First-principles data

AM05 gives SrCdOTe in P63mc, no. 186 a frequency of the lowest Γ-point optical mode (negative values denote imaginary frequencies) of 34.55 cm⁻¹.